First-principles data

Experiment gives LiFeO2 (tetragonal, I41/amd) an ordered moment of 4.5 μB (for Fe, 77 K).
Q: What does r2SCAN+U give for LiFeO2 (lithium iron(III) oxide) (space group Pna21, no. 33)?
A: The maximum on-site magnetic moment is 3.71 μ_B, the volume magnetization μ0M is 0.00 T and the energy gain of the FM state over the most stable alternative spin configuration is -252 meV per magnetic atom.

Task: estimate the r2SCAN result for MgFeCo2 (space group Fm-3m, no. 225).
Answer: maximum on-site magnetic moment 2.91 μ_B, volume magnetization μ0M 1.28 T, absolute value of the spin polarization at EF 64 % and energy gain of the FM state over the most stable alternative spin configuration 103 meV per magnetic atom

Task: estimate the r2SCAN+U result for MoO2 (molybdenum dioxide) (space group I4/m, no. 87) (remark: the magnetic order is undecided).
Answer: maximum on-site magnetic moment 1.02 μ_B and volume magnetization μ0M 0.00 T

Q: What does r2SCAN give for Fe2NiH (space group I4/mmm, no. 139)?
A: The maximum on-site magnetic moment is 2.79 μ_B, the volume magnetization μ0M is 1.93 T, the absolute value of the spin polarization at EF is 38 % and the energy gain of the FM state over the most stable alternative spin configuration is 46 meV per magnetic atom.

Q: What does r2SCAN give for ScMnFe4 (space group F-43m)?
A: The maximum on-site magnetic moment is 3.84 μ_B, the volume magnetization μ0M is 1.80 T, the absolute value of the spin polarization at EF is 74 % and the energy gain of the FM state over the most stable alternative spin configuration is 44 meV per magnetic atom.

Q: What does r2SCAN+U give for Ag2BiNi2V2O8(AsO4) (space group I41/acd, no. 142)?
A: The maximum on-site magnetic moment is 1.71 μ_B, the volume magnetization μ0M is 0.00 T and the energy gain of the FM state over the most stable alternative spin configuration is -1 meV per magnetic atom.

Q: What does r2SCAN give for Cu3Pd2PtO6 (space group Pmna, no. 53)?
A: The maximum on-site magnetic moment is 0.58 μ_B, the volume magnetization μ0M is 0.00 T and the energy gain of the FM state over the most stable alternative spin configuration is -44 meV per magnetic atom.

Q: What does r2SCAN+U give for Ba2NiTeO6 (space group R-3m)?
A: The maximum on-site magnetic moment is 1.68 μ_B, the volume magnetization μ0M is 0.00 T and the energy gain of the FM state over the most stable alternative spin configuration is -13 meV per magnetic atom.

Task: estimate the r2SCAN result for V7WO16 (space group Fmmm, no. 69).
Answer: maximum on-site magnetic moment 1.19 μ_B, volume magnetization μ0M 0.44 T, absolute value of the spin polarization at EF 100 % and energy gain of the FM state over the most stable alternative spin configuration 25 meV per magnetic atom

Task: estimate the r2SCAN result for MnCo2B4 (space group Immm).
Answer: maximum on-site magnetic moment 2.41 μ_B, volume magnetization μ0M 0.00 T, absolute value of the spin polarization at EF 0.00 % and energy gain of the FM state over the most stable alternative spin configuration -81.6 meV per magnetic atom

Task: estimate the r2SCAN result for AgNiCoPdO4 (space group P2/m, no. 10).
Answer: maximum on-site magnetic moment 0.99 μ_B, volume magnetization μ0M 0.00 T, absolute value of the spin polarization at EF 0.00 % and energy gain of the FM state over the most stable alternative spin configuration -6 meV per magnetic atom

Task: estimate the r2SCAN result for NiPt6I14 (space group Cmce, no. 64).
Answer: maximum on-site magnetic moment 1.30 μ_B, volume magnetization μ0M 0.00 T and energy gain of the FM state over the most stable alternative spin configuration -11 meV per magnetic atom

Q: What does r2SCAN give for Pr2Fe2O3S2 (space group I4/mmm, no. 139) (remark: 4f moments left out)?
A: The maximum on-site magnetic moment is 3.20 μ_B, the volume magnetization μ0M is 0.00 T and the energy gain of the FM state over the most stable alternative spin configuration is -49 meV per magnetic atom.

Task: estimate the r2SCAN result for CaLa5In2 (space group I4/mmm) (remark: the magnetic order is undecided).
Answer: maximum on-site magnetic moment 0.17 μ_B, volume magnetization μ0M 0.00 T, absolute value of the spin polarization at EF 0.00 % and energy gain of the FM state over the most stable alternative spin configuration -3.3 meV per magnetic atom

Q: What does r2SCAN give for FePt2Zn (space group P4/mmm)?
A: The maximum on-site magnetic moment is 3.35 μ_B, the volume magnetization μ0M is 0.77 T, the absolute value of the spin polarization at EF is 39 % and the energy gain of the FM state over the most stable alternative spin configuration is 44.6 meV per magnetic atom.

Q: What does r2SCAN give for AlCr(BO3)2 (space group R-3, no. 148) (remark: the magnetic order is undecided)?
A: The maximum on-site magnetic moment is 2.47 μ_B, the volume magnetization μ0M is 0.42 T and the energy gain of the FM state over the most stable alternative spin configuration is 0.0 meV per magnetic atom.